Calculated properties

Compound; Space group; System; Method; Remark; Result
InBi2Te4; R-3m; neutral Bi interstitial, 28-atom cell; DFT-LDA; -; density of states within about 0.4 eV of the Fermi level 0.267 states/eV per atom
RuRh2; P-3m1; -; DFT-LDA; -; density of states within about 0.4 eV of the Fermi level 1.131 states/eV per atom
trigonal Y9In3O2; #164; neutral vacant Y site (14-fold site), 28 atoms per supercell; mBEEF; -; density of states within about 0.4 eV of the Fermi level 0.785 states/eV per atom
tetragonal HfPt6Cu; #123; Ni dopant on a Cu site, site fraction 1/4; GGA-PBEsol; -; "density of states within about 0.4 eV of the Fermi level 0.844 states/eV per atom; spin polarisation near the Fermi level -5.55 %; largest spin moment on one atom 0.616 μB"
orthorhombic Nb3As2P; #44; -; r²SCAN; -; density of states within about 0.4 eV of the Fermi level 0.244 states/eV per atom
tetragonal La2Au4GaSi3; #115; neutral vacant La site, 30 atoms per supercell; HISS; -; density of states within about 0.4 eV of the Fermi level 0.319 states/eV per atom
orthorhombic MnFeNi5Ga; #38; -; r²SCAN; -; "density of states within about 0.4 eV of the Fermi level 0.672 states/eV per atom; spin polarisation near the Fermi level -44.79 %; largest spin moment on one atom 3.703 μB"
MgLa4Co; F-43m; Ir substituting for Co, 1 in 4; HSEsol; -; density of states within about 0.4 eV of the Fermi level 0.795 states/eV per atom
trigonal ordered Hf0.5Zr0.5S1.5Te0.5; #164; neutral vacant S site (site 2 of 3), 36 atoms per supercell; MS0; -; density of states within about 0.4 eV of the Fermi level 0.357 states/eV per atom
monoclinic In6N2P3Sb; #6; -; r²SCAN; -; density of states within about 0.4 eV of the Fermi level 0.086 states/eV per atom
HfTaZr; P3m1; -; HSE; -; density of states within about 0.4 eV of the Fermi level 0.971 states/eV per atom
tetragonal Ti5RhPd4; #123; Hf dopant on a Ti site (site 3 of 3), site fraction 1/20; r2SCAN+SOC; -; density of states within about 0.4 eV of the Fermi level 1.143 states/eV per atom
trigonal YbZn2As2; #164; -; rSCAN; doubtful; density of states within about 0.4 eV of the Fermi level 0.006 states/eV per atom
MoRhPt; I4mm; neutral Pt vacancy, 27-atom cell; HSE; -; density of states within about 0.4 eV of the Fermi level 0.631 states/eV per atom
tetragonal IrRh2Co5; #139; -; BEEF-vdW; -; "density of states within about 0.4 eV of the Fermi level 1.410 states/eV per atom; spin polarisation near the Fermi level -34.96 %; largest spin moment on one atom 1.912 μB"
La6PtSe5; C2/m; Hf substituting for La (site 1 of 2), 1 in 18; r2SCAN+SOC; -; density of states within about 0.4 eV of the Fermi level 0.570 states/eV per atom